First-principles data

With r2SCAN, we obtain for LaAgCdF$_6$ in P4$_2$nm a m$_e$* (∥ ab) of 0.59 mₑ and an electron m* (∥ c) of 0.56 mₑ.
With r2SCAN+rVV10, we obtain for PbS (lead(II) sulfide) in Pnma an electron m* (∥ b) of 0.21 mₑ, an electron m* (∥ c) of 0.21 mₑ and an electron effective mass along a of 0.45 mₑ. Experimentally, PbS (Fm-3m) has an electron mass of 0.1 m_e. Experimentally, PbS (halite, Fm-3m) has an electron mass of 0.16 m_e.
Calculations on CsTl$_2$CdF$_5$ in Immm with r2SCAN yield an electron m* (∥ c) of 0.40 mₑ, an electron effective mass along a of 0.61 mₑ and an electron m* (∥ b) of 0.77 mₑ.
With r2SCAN+rVV10, we obtain for C$_{22}$H$_{28}$MnN$_6$O$_{10}$S$_2$ in P-1 an electron mass in a direction 11° away from the perpendicular to the b–c plane of 3.0 mₑ, a m$_e$* (3° from [001]) of 6.1 mₑ and an effective mass of electrons normal to the (010) plane of 20 mₑ.
Calculations on KNiPdBr$_6$ in C2 with r2SCAN+U+rVV10 yield an electron m* (∥ b) of 2.7 mₑ and an electron effective mass perpendicular to the bc plane of 15 mₑ.
With r2SCAN, we obtain for delta-magnesium borohydride a m$_e$* (∥ ab) of 0.65 mₑ and an electron m* (∥ c) of 0.56 mₑ.
With r2SCAN, we obtain for K$_3$Hg$_2$ZnF$_9$ in P-3m1 a m$_e$* (∥ ab) of 0.43 mₑ and an electron m* (∥ c) of 0.47 mₑ.
With r2SCAN, we obtain for NaSbSeS in R3m a m$_e$* (∥ ab) of 0.17 mₑ and an electron m* (∥ c) of 1.7 mₑ.
Calculations on Fe$_6$OF$_{11}$ in Amm2 with r2SCAN+U yield an electron effective mass along a of 6.2 mₑ.
With r2SCAN, we obtain for KTlSb$_2$O$_4$ in C2 an electron m* at 2° relative to the a axis of 0.46 mₑ, an electron m* (∥ b) of 0.58 mₑ and a conduction-band effective mass at 2° from the normal to the (001) plane of 1.8 mₑ.
Calculations on C$_3$H$_{10}$Br$_3$HgN in P2$_1$/c with r2SCAN+rVV10 yield an electron m* (∥ b) of 0.44 mₑ, an electron effective mass m$_e$* at 16° to [101] of 0.85 mₑ and an electron effective mass m$_e$* at 12° to [10−1] of 1.9 mₑ.
Calculations on Rb(H2S)(SH) in P-1 with r2SCAN+rVV10 yield an electron effective mass m$_e$* at 22° to [111] of 0.29 mₑ, an electron effective mass m$_e$* at 19° to [1−1−1] of 0.44 mₑ and an electron effective mass m$_e$* at 12° to [11−1] of 0.48 mₑ.
With r2SCAN, we obtain for Tl$_2$MgPu$_3$O$_{12}$ in C2/m an electron m* (∥ b) of 3.1 mₑ and a conduction-band effective mass at 5° from the normal to the (001) plane of 30 mₑ.
Calculations on NbN (niobium nitride) in I4$_1$md with r2SCAN yield a m$_e$* (∥ ab) of 0.54 mₑ and an electron m* (∥ c) of 0.52 mₑ.
Calculations on C$_{10}$H$_{24}$AlN$_3$ in P-1 with r2SCAN+rVV10 yield an electron effective mass m$_e$* at 19° to [011] of 0.89 mₑ, an electron effective mass m$_e$* at 15° to [110] of 1.7 mₑ and an electron effective mass m$_e$* at 16° to [101] of 4.9 mₑ.
With r2SCAN+rVV10, we obtain for K$_2$SiSeS$_2$ in C2/m an electron m* (∥ b) of 0.64 mₑ, an electron effective mass m$_e$* at 18° to [101] of 0.68 mₑ and an electron effective mass m$_e$* at 6° to [10−1] of 2.7 mₑ.
With r2SCAN, we obtain for CsKPbO$_3$ in C2/c an electron m* (∥ c) of 0.44 mₑ, an electron m* (∥ b) of 0.60 mₑ and an electron effective mass perpendicular to the bc plane of 0.65 mₑ.
With r2SCAN, we obtain for RaTcO$_3$ in P6$_3$/mmc a m$_e$* (∥ ab) of 9.5 mₑ and an electron m* (∥ c) of 0.66 mₑ.
With r2SCAN+U, we obtain for Ag$_2$VF$_6$ in P4$_2$/mnm a m$_e$* (∥ ab) of 18 mₑ.
Calculations on Rb$_2$CaHf$_3$O$_8$ in R3m with r2SCAN yield a m$_e$* (∥ ab) of 0.54 mₑ and an electron m* (∥ c) of 0.68 mₑ.
Calculations on Cs$_3$Na$_2$CuAs$_2$ in P6$_3$/mmc with r2SCAN+rVV10 yield a m$_e$* (∥ ab) of 0.25 mₑ and an electron m* (∥ c) of 0.31 mₑ.
With r2SCAN+rVV10, we obtain for Cd$_3$In$_2$Se$_3$S$_3$ in R3 a m$_e$* (∥ ab) of 0.22 mₑ and an electron m* (∥ c) of 0.17 mₑ.
Calculations on SrAu$_2$(SO$_4$)$_4$ in C2/m with r2SCAN yield an electron effective mass m$_e$* at 16° to [101] of 12 mₑ and an electron m* (∥ b) of 18 mₑ.
Calculations on KAuSe$_2$ in P4/mbm with r2SCAN+rVV10 yield a m$_e$* (∥ ab) of 3.4 mₑ and an electron m* (∥ c) of 0.27 mₑ.